First-principles data

[r2SCAN] CdZn2P2 [P-3m1, no. 164]: ρ = 5.58 g/cm3, signed distance to the hull of all other phases (positive above) = 40 meV/atom, crystal binding energy relative to isolated atoms = 2.35 eV/atom
[LDA] Mo4TcSiB2 [I4/mcm, no. 140]: ρ = 9.18 g/cm3, signed distance to the hull of all other phases (positive above) = 39 meV/atom, density of states at the Fermi level = 0.69 per eV per atom
[r2SCAN+U] Ni2In2O7 [Fd-3m, no. 227]: ρ = 6.90 g/cm3, signed distance to the hull of all other phases (positive above) = 44 meV/atom
[r2SCAN] La4Ti2W7O27 [Cmmm, no. 65]: ρ = 7.46 g/cm3, signed distance to the hull of all other phases (positive above) = 45 meV/atom, crystal binding energy relative to isolated atoms = 6.76 eV/atom, density of states at the Fermi level = 0.25 per eV per atom
[r2SCAN] alpha-AgGaO2 [R-3m]: ρ = 7.27 g/cm3, signed distance to the hull of all other phases (positive above) = -63 meV/atom, crystal binding energy relative to isolated atoms = 4.27 eV/atom
[r2SCAN+rVV10] ordered Mg0.5Hg0.25Zn0.25Te [I-4, no. 82]: ρ = 5.30 g/cm3, signed distance to the hull of all other phases (positive above) = 16 meV/atom, crystal binding energy relative to isolated atoms = 2.68 eV/atom
[r2SCAN] hexagonal osmium monoboride: ρ = 16.18 g/cm3, signed distance to the hull of all other phases (positive above) = -16 meV/atom, crystal binding energy relative to isolated atoms = 7.42 eV/atom, density of states at the Fermi level = 0.24 per eV per atom
[r2SCANh] Sm8Si4O14Te5Se [I41/amd, no. 141]: ρ = 6.78 g/cm3
[r2SCAN+rVV10] ordered Hg0.5Cd1.5AsBr [P2/m, no. 10]: ρ = 6.17 g/cm3, signed distance to the hull of all other phases (positive above) = 24 meV/atom
[r2SCAN+rVV10] K2Cu2ThS4 [C2/m, no. 12]: ρ = 4.61 g/cm3, signed distance to the hull of all other phases (positive above) = 0 meV/atom, crystal binding energy relative to isolated atoms = 4.61 eV/atom
[r2SCAN] BaSrZnGe [F-43m, no. 216]: ρ = 4.88 g/cm3, signed distance to the hull of all other phases (positive above) = 128 meV/atom, crystal binding energy relative to isolated atoms = 2.73 eV/atom, density of states at the Fermi level = 0.06 per eV per atom
[r2SCAN] V7Fe17Ga8 [I4mm]: ρ = 7.95 g/cm3, signed distance to the hull of all other phases (positive above) = 30 meV/atom, crystal binding energy relative to isolated atoms = 4.35 eV/atom, density of states at the Fermi level = 0.36 per eV per atom
[r2SCAN] Zn7O6S [P21]: ρ = 5.48 g/cm3, signed distance to the hull of all other phases (positive above) = 32 meV/atom, crystal binding energy relative to isolated atoms = 3.68 eV/atom
[r2SCAN+rVV10] AgAu2NbTe4 [P-42m, no. 111]: ρ = 7.53 g/cm3, signed distance to the hull of all other phases (positive above) = 19 meV/atom, crystal binding energy relative to isolated atoms = 3.69 eV/atom
[r2SCAN] PbV4O12 [Pbcn]: ρ = 3.71 g/cm3, signed distance to the hull of all other phases (positive above) = 97 meV/atom, crystal binding energy relative to isolated atoms = 5.41 eV/atom
[r2SCAN+rVV10] MgGe2B12 [C2/m]: ρ = 3.45 g/cm3, signed distance to the hull of all other phases (positive above) = 2 meV/atom, crystal binding energy relative to isolated atoms = 5.80 eV/atom
[r2SCAN+rVV10] C11H10BN2F3 [P1]: ρ = 1.48 g/cm3, signed distance to the hull of all other phases (positive above) = 474 meV/atom, crystal binding energy relative to isolated atoms = 4.89 eV/atom
[r2SCAN] Ir4Pd4Ge [I4/mmm, no. 139]: ρ = 16.15 g/cm3, signed distance to the hull of all other phases (positive above) = 305 meV/atom, crystal binding energy relative to isolated atoms = 5.32 eV/atom, density of states at the Fermi level = 0.95 per eV per atom
[r2SCAN+rVV10] copper tungsten sulfide (Cu2WS4) [P-42c, no. 112]: ρ = 4.74 g/cm3, signed distance to the hull of all other phases (positive above) = 47 meV/atom, crystal binding energy relative to isolated atoms = 4.65 eV/atom
[r2SCAN] D019 trititanium aluminide: ρ = 4.28 g/cm3, signed distance to the hull of all other phases (positive above) = -41 meV/atom, crystal binding energy relative to isolated atoms = 4.71 eV/atom, density of states at the Fermi level = 0.53 per eV per atom [measured: density = 4.2 g/cm³]
[r2SCAN] Pt5SbSe3 [Pc]: ρ = 12.66 g/cm3, signed distance to the hull of all other phases (positive above) = 38 meV/atom, crystal binding energy relative to isolated atoms = 4.63 eV/atom, density of states at the Fermi level = 0.41 per eV per atom
[r2SCAN+rVV10] SrPtH4 [Immm, no. 71]: ρ = 6.58 g/cm3, signed distance to the hull of all other phases (positive above) = 12 meV/atom, crystal binding energy relative to isolated atoms = 3.51 eV/atom
[rev-vdW-DF2] LiMg2B4 [R-3m, no. 166]: ρ = 2.14 g/cm3, signed distance to the hull of all other phases (positive above) = 85 meV/atom, density of states at the Fermi level = 0.29 per eV per atom
[r2SCAN] AgHgBeInTe4 [I-4, no. 82]: ρ = 6.30 g/cm3, crystal binding energy relative to isolated atoms = 2.65 eV/atom
[r2SCAN] Ba6Sn2NBr [P21/c, no. 14]: ρ = 4.86 g/cm3, signed distance to the hull of all other phases (positive above) = 8 meV/atom, crystal binding energy relative to isolated atoms = 3.52 eV/atom
[r2SCAN] RuBeSi [Fdd2, no. 43]: ρ = 6.87 g/cm3, signed distance to the hull of all other phases (positive above) = -116 meV/atom, crystal binding energy relative to isolated atoms = 5.57 eV/atom
[r2SCAN] CsTi2SbO6 [P-3, no. 147]: ρ = 4.17 g/cm3, signed distance to the hull of all other phases (positive above) = 47 meV/atom, crystal binding energy relative to isolated atoms = 5.58 eV/atom
[r2SCAN] Ti3O4F [Immm]: ρ = 4.40 g/cm3, signed distance to the hull of all other phases (positive above) = 11 meV/atom, crystal binding energy relative to isolated atoms = 6.52 eV/atom, density of states at the Fermi level = 0.43 per eV per atom
[r2SCAN+rVV10] TlGaAlI3 [P21/m]: ρ = 5.53 g/cm3, signed distance to the hull of all other phases (positive above) = 269 meV/atom, crystal binding energy relative to isolated atoms = 2.57 eV/atom
[r2SCAN+rVV10] BeSi7B55As7 [P1, no. 1]: ρ = 3.21 g/cm3, signed distance to the hull of all other phases (positive above) = 34 meV/atom, crystal binding energy relative to isolated atoms = 5.93 eV/atom
[r2SCAN] Zn2BeO3 [Imm2, no. 44]: ρ = 5.25 g/cm3, signed distance to the hull of all other phases (positive above) = 64 meV/atom, crystal binding energy relative to isolated atoms = 4.56 eV/atom
[r2SCAN+rVV10] WAsS2 [P3, no. 143]: ρ = 6.40 g/cm3, signed distance to the hull of all other phases (positive above) = 18 meV/atom, crystal binding energy relative to isolated atoms = 5.07 eV/atom